Simulation summary

When the reaction O-H* + HfCp(NMe2)3 → O-Hf(NMe2)3* + CpH (HfCp(NMe2)3 = (cyclopentadienyl)tris(dimethylamido)hafnium) on hydroxylated monoclinic HfO<sub>2</sub>(-111) surface with 2.3 terminal and 2.3 bridging OH groups per nm² (simulation cell cross-section 1.31 nm²) is calculated with r²SCAN+rVV10, the newly formed Hf-O bond length in the product is 1.92 Å.